SiGe (P63mc) by DFT-r2SCAN => volume per atom 21 Å^3/atom